[LDA] AsInS2 in R3m (remark: doubtful: it relaxed to a cell whose proportions differ from the given one's by over 8%; without LO-TO splitting): maximum zone-center phonon frequency (no LO-TO splitting) = 262 1/cm
[PET-OMat-S (machine-learned potential)] V3W6Mo2 in C2/m (remark: without LO-TO splitting): maximum zone-center phonon frequency (no LO-TO splitting) = 264 1/cm
[PBEsol] Au2Cu3NiSn2 in Amm2 (remark: without LO-TO splitting): maximum zone-center phonon frequency (no LO-TO splitting) = 213 1/cm
[MACE-MPA-0 (machine-learned potential)] NiMoSb2 in P63/mmc (remark: without LO-TO splitting): maximum zone-center phonon frequency (no LO-TO splitting) = 214 1/cm